Calculated properties

An In atom (bonded to 5 O at 2.06 to 2.44 Å and 1 F at 2.11 Å; bonded to the added F; 1.6 Å into the amorphous InGaZnO4 from the interface) at an O vacancy with added F (charge +1; 0.9 Å into the amorphous InGaZnO4 from the interface) in a stack of a-HfO2/a-InGaZnO4 stack was studied in HSE (remark: one small model of the interface; includes a wider rearrangement of the stack), where its intrinsic-atomic-orbital (IAO) charge of In (ground state) equals 1.21 e.